Calculated properties

compound & space group & case & theory & remark & result \\
\hline
cubic rhodium (Rh) & Fm$\bar{3}$m & {100}-microfaceted close-packed step (A step) on the (111) surface, unreconstructed, monatomic height & DFT (PBEsol) & not checked against measurements; not resolved from the numerical error & step-step repulsion coefficient A (in an energy per length of A/w² for terraces of width w) 194 meV Å \\
(0001) surface of GaN with three quarters of the outermost gallium atoms bonded to NH$_{2}$ and the remainder to NH$_{3}$ & - & band of the rock of NH2 bonded to Ga (mixed with the wag of NH2 bonded to Ga; the 2nd highest in wavenumber of 3 such; 4 modes per cell), A$_{cell}$ = 1.0 nm² & rev-vdW-DF2 & not checked against measurements; the slab has an unscreened polarization field & infrared intensity (per cell, field normal to the surface) 10 km/mol \\
gas-phase DEA channel Co(CO)$_{2}$(NO)(NH$_{3}$) + e⁻ → Co(CO)$_{2}$(NH$_{3}$) + NO⁻ & - & - & PBE0-D3(BJ)//ωB97X-D3(BJ) & not checked against measurements & thermochemical threshold energy at 0 K 1.78 eV \\
reaction SiH$_{2}$(CO)(g) + e⁻ → SiH$_{2}$⁻(g) + CO⁺(g) + e⁻ & - & - & PBE0-D3(BJ)//ωB97X-D3(BJ) & not checked against measurements & thermochemical threshold energy at 0 K 14.08 eV \\
isolated system of one neutral hydrogen atom and one neutral argon atom & - & lowest-energy state found, separate α and β spatial orbitals & scalar-relativistic r2SCAN & - & net number of unpaired spins (0.25 Å apart) 1; net number of unpaired spins (0.3 Å apart) 1; net number of unpaired spins (0.35 Å apart) 1; net number of unpaired spins (0.4 Å apart) 1; net number of unpaired spins (0.45 Å apart) 1; net number of unpaired spins (0.5 Å apart) 1 \\
amorphous HfO$_{2}$/amorphous In$_{2}$O$_{3}$ heterostructure & - & O atom (bonded to 1 H at 0.99 Å and 2 Hf at 2.06 to 2.12 Å; bonded to the added H; 1.7 Å into the amorphous HfO2 from the interface) at an O vacancy with added 2 H (charge +4; 0.3 Å into the amorphous In2O3 from the interface) in a stack & r2SCAN ΔSCF on HSE06 geometries & atoms' shifts narrowly missed their lab check; one small model of the interface; includes a wider rearrangement of the stack; atoms move off their sites; the passivant doesn't stay bonded at the defect; includes this model's interface dipole & core-level O 1s binding-energy shift (relative to the mean line inside the amorphous In2O3 without the defect) 1.91 eV \\
gas-phase reaction Ca(dmp)2 → Ca(dmp) + dmp & - & dmp: 3-dimethylaminopropyl & ωB97M(2)//PBE0-D3(BJ) & not checked against measurements & bond dissociation enthalpy at 298 K 275.9 kJ/mol \\
Pca2₁ HfO$_{2}$ with 3.12% Ba on cation sites, compensated by vacancies on 1.56% of O sites & - & (001) film, -3% biaxial strain, one Hf$_{31}$BaO$_{63}$ SQS & DFT-LDA & not checked against measurements & mean static permittivity (at fixed strain) 19.8; static permittivity normal to the film (at fixed strain) 21.6; mean optical permittivity 5.18; static permittivity along the long axis a (at fixed strain) 17.5; static permittivity along b (at fixed strain) 20.3; static permittivity along the polar axis c (at fixed strain) 21.6 \\
amorphous oxide with a metal composition of In:Ga:Zn = 2:3:1 & - & O atom (bonded to 1 In and 2 Ga at 1.88 to 2.17 Å), undefected host, quenched structure no. 2 & r2SCAN with semicore states & such values missed their lab check; a learned potential made the glass & quadrupole coupling C_Q of ¹⁷O 4.85 MHz \\
isolated system of one neutral silver atom and one neutral tin atom & - & lowest-energy state found, separate α and β spatial orbitals & scalar-relativistic PBE0 & unlike r2SCAN's & net number of unpaired spins (0.5 Å apart) 3 \\
clean Si(001)-(2×1) under −3.0% biaxial strain & - & reaction As (second layer) + Si (top layer) → As (top layer) + Si (second layer) (direct exchange between the top two layers; the two bonded atoms swap places directly, with no adatom or vacancy to help), lateral cell area of 2.22 nm² & rev-vdW-DF2//r2SCAN+rVV10 & not checked against measurements; a bare dimer is flat rather than buckled in some state & activation barrier 0.86 eV; reverse barrier 1.79 eV; overall barrier (largest rise from any state to a later one) 0.90 eV \\
diamond cubic Si & Fd-3m & vacancy of Si next to interstitial H, charge 0, spin 1/2, about Cs symmetry, nucleus: Si with 4 Si at 2.36 Å, 5.9 Å from the atom with the most spin, mean of 2 alike & HSE06 hybrid DFT & - & net spin on the atom (in its Voronoi cell) 0.016 electrons; net s spin on the atom (in its PAW sphere) 0.001 electrons; net p spin on the atom (in its PAW sphere) 0.006 electrons \\
gas-phase reaction RhCp(cod) → Rh(cod) + Cp & - & cod: 1,5-cyclooctadiene & a collision-limit estimate on ωB97M(2)//PBE0-D3(BJ) & not checked against measurements; far from the other functionals & log10 of an upper bound on the high-pressure rate constant in s⁻¹ (200 °C) -27.5; log10 of an upper bound on the high-pressure rate constant in s⁻¹ (300 °C) -19.1; log10 of an upper bound on the high-pressure rate constant in s⁻¹ (400 °C) -13.2 \\
amorphous InGaZnO$_{4}$ & - & O atom (bonded to 3 Ga; 3.52 Å from the defect) at an O vacancy holding one H (charge -1; as H on metal; the missing O was bonded to 2 Ga and 1 Zn; nearest metals Zn at 1.6 Å, Ga at 1.8 Å, Ga at 1.9 Å, Zn at 3.2 Å and In at 3.3 Å) & r2SCAN meta-GGA & such values missed their lab check; a learned potential made the glass; it may ionize in a larger cell; metals trap two of the electrons, and in HSE06 such forms are almost never as stable as charge +1 & quadrupole coupling C_Q of ¹⁷O 5.66 MHz; field-gradient asymmetry η 0.51 \\
gas-phase reaction SiH2Cl2 + (CH3)2NNH2 → SiH2ClNHN(CH3)2 + HCl & - & - & PW6B95-D3(BJ)//ωB97X-D3(BJ) & the same calculation in ωB97M-V missed its lab check on activation energies & activation enthalpy at 298 K (from separated reactants, singlet path) 34.4 kJ/mol \\
isolated system of one neutral scandium atom and one neutral mercury atom & - & b = 0 trajectory on the lowest electronic state found, as a function of relative translational energy & scalar-relativistic Hartree-Fock & not checked against measurements & distance of closest approach (at 1000 eV) 0.643 Å; distance of closest approach (at 3000 eV) 0.4552 Å \\
gas-phase ion-pair formation e⁻ + ZnCl(OEt) → Zn(OEt)⁺ + Cl⁻ + e⁻ & - & - & B2GP-PLYP-D3(BJ)//ωB97X-D3(BJ) & not checked against measurements & thermochemical threshold energy at 0 K 9.08 eV \\
SiH$_{2}$I$_{2}$* on Co/Si-terminated CoSi$_{2}$(110) & - & - & rev-vdW-DF2 & - & zero-point energy change on adsorption 0.01 eV; net Bader charge on the adsorbate 0.16 e; work function change on adsorption (one adsorbate per 1.21 nm²) -0.90 eV; highest harmonic wavenumber of the adsorbate 2197 cm-1 \\
monoclinic ZrO2 & P21/c & Ru on Zr's site, net spin 2 μB at charge +2 and 3 μB at charge +1 & DD-r2SCAN & the spin is unsure & mass-weighted displacement ΔQ between the charge states (+2/+1) 4.04 amu^½ Å; largest displacement of an atom between the charge states (+2/+1) 0.47 Å \\
C$_{3}$H$_{8}$NO$_{2}$ monocation in an aqueous medium & - & singlet, protonated at amine N and carboxyl O; ligand, in any protonation state: L-alaninate & ωB97M-V/SMD//B3LYP-D4 with no outer waters & - & intrinsic atomic orbital charge on the most negative donor atom -0.58 e; intrinsic atomic orbital charge on the most positive H 0.439 e \\
the gas-phase dissociation Si(O)H⁻ → SiO + H⁻ & - & - & ωB97M-V//ωB97X-D3(BJ) & not checked against measurements & dissociation energy at 0 K 2.08 eV \\
the reaction SiCl* → Cl* + Si* on Mo(111) & - & - & optB88-vdW//rev-vdW-DF2 & not checked against measurements & reaction energy (each species adsorbed separately) -1.30 eV \\
α-cristobalite SiO$_{2}$(101) with an F coverage of 4.9 nm⁻² & - & etch step (*O)SiF3 + *Si-F → *O-*Si + SiF4(g) (SiF4 leaving, with a neighbour's F; once the site has reacted with 2 HF), A = 1.63 nm² per surface cell & ωB97M-V//r2SCAN+rVV10 with a CCSD(T) cluster correction & not checked against measurements & reaction energy (to the adsorbed products, before desorption) 2.69 eV \\
clean W(110) & - & ordered monolayer of the phosphonic acid C6H6F9O3P (R-PO(OH)2 → RPO3H* + ½ H2, R = 1H,1H,2H,2H-perfluorohexyl), molecules packed at 2.36 per nm², 1 to a cell & r2SCAN+rVV10 on rev-vdW-DF2 geometries & not checked against measurements & reaction energy per molecule (from the uncoated surface and the gas, negative if favourable) -3.05 eV; work function of the uncoated surface 4.99 eV \\
SiI$_{4}$ in the solid state & - & molecular crystal, space group Pa-3, 8 formula units per primitive cell & PBE0-D4//rev-vdW-DF2 & the same calculation in rev-vdW-DF2 missed its lab check on differences between like compounds & static sublimation energy (no vibrations) 97.5 kJ/mol; sublimation enthalpy at 298 K 92.7 kJ/mol; D4 dispersion part of the static sublimation energy 105.2 kJ/mol \\
gas-phase reaction Se(NHMe)2 → SeH(NHMe) + HN=CH2 & - & - & CCSD(T)//PBE0-D3(BJ) & not checked against measurements & reaction enthalpy at 298 K 62.2 kJ/mol \\
O-precovered Ru(0001) (0.25 ML, hcp sites, 2×2) & - & O atom (bonded to C and Si; one of 2 alike) of intact adsorbed Si(OEt)4, coverage 0.99 × 10¹⁴ cm⁻² & PBEsol ΔSCF on r2SCAN+rVV10 geometries & its lab check passed, but had no case like this; the hole is probably overscreened in this small cell & core-level O 1s binding energy (from the Fermi level, calibrated to one measured line) 532.59 eV \\
Al-doped rutile TiO$_{2}$ with 1 Al replacing Ti and 1 interstitial H per 8 formula units & - & fully strained (110) epilayer on RuO$_{2}$, lowest-energy configuration sampled, SG P1, axes as in ideal rutile, a ≤ b & PBEsol on r2SCAN+rVV10 geometries & this method missed its lab check & optical permittivity along a 6.59; optical permittivity along b 6.69; optical permittivity along c 7.23 \\
clean Cu(111) & - & reaction Hf(OtBu)4 → Hf(OtBu)3* + OtBu* (Hf(OtBu)4 = tetrakis(tert-butoxo)hafnium) at a full inhibitor layer of ethanol (bound by EtOH → C2H5O* + ½ H2; 4.7 per nm²), less one molecule per cell,, slab cell with a surface area of 1.48 nm² & optB88-vdW//r2SCAN+rVV10 & not checked against measurements; a product has no bond to the surface, and might desorb; includes a rearrangement of the surface; the inhibitors move aside, over an unknown barrier & reaction energy (from the separated reactants to the adsorbed products) -1.32 eV \\
bare RuAl(110) & - & surface Ru atom (bonded to 6 Al and 4 Ru, and to Cl of the adsorbate; level with the adsorbate-free surface's top heavy atom; one of 3 alike) beside reacted SiCl4 (split into Cl2Si (on Ru) and 2 × Cl (on Al and Ru)), coverage 1.00 per nm² & r2SCAN+rVV10 & other products may be lower & shortest bond length Ru-Al 2.52 Å; longest bond length Ru-Al 2.65 Å; shortest bond length Ru-Ru 2.92 Å; longest bond length Ru-Ru 3.03 Å; bond length Ru-Cl (to the adsorbate) 2.47 Å \\
near-interfacial oxygen vacancy in the SiO$_{2}$/GaN(1$\bar{1}$00) system & - & at a depth of 1.4 Å in amorphous SiO$_{2}$ from interface 2, 2-fold coordinated by Si & HSE06 hybrid DFT & one site in one model & net spin moment (charge state +1) 1 μB; shortest distance across the vacancy, Si-Si (charge state +1) 4.05 Å; largest Hirshfeld spin of one atom, on Si (charge state +1) 0.64 μB \\
isolated slab with 6 metal-atom layers built from bulk P21/c HfO$_{2}$ in the ($\bar{1}$11) orientation & - & clean film with 2 Sm on the Hf sublattice and 1 O vacancy per cell (A = 44 Å²), Sm in the second-outermost cation layer & r2SCAN+rVV10 & this method missed its lab check & segregation energy from the film's middle (negative if favorable) -0.364 eV per Sm \\